Simulation summary

compound	space group	system	method	remark	γ_surf [J m⁻²]
Co2PtNi2(110) surface	I4/mmm	7.3 Å thick film	DFT-PBEsol	-	2.49
BeZn3S2Se2(11-20) surface	R3m	9.5 Å thick film	r2SCAN+D3(BJ)-ATM	-	0.59
Ti6MnP2	P-62m	(10-10) surface, 5.9 Å film	DFT-HSE06	doubtful: it includes the strain energy of another functional's geometry	1.71
β-SrCN2(11-20) surface	-	3.9 Å thick film	SG4	doubtful: it includes the strain energy of another functional's geometry	0.46
ScTiO	P4/nmm	(110) surface, 6.6 Å film	SevenNet-l3i5 (machine-learned potential)	-	0.78
Cs2TcBr6(110) surface	Fm-3m	11.1 Å thick film	DFT-r2SCAN	-	0.13
VS(110) surface	Pnma	8.3 Å thick film	DFT (LDA)	doubtful: it includes the strain energy of another functional's geometry	1.87
NiCu(001) surface	C2/m	3.8 Å thick film	DFT (LDA)	doubtful: it includes the strain energy of another functional's geometry	2.62
WMoSi2C4(11-20) surface	P3m1	6.2 Å thick film	DFT-PBEsol	-	2.28
Mg3La3IrPd2	P-62m	(10-10) surface, 6.5 Å film	PET-OMat-S (machine-learned potential)	-	0.83
IrB	Cmcm	(100) surface, 8.1 Å film	DFT-PBEsol	-	2.64
Pd2AuAg2In2(110) surface	C2/m	11.3 Å thick film	DFT-PBEsol	-	1.19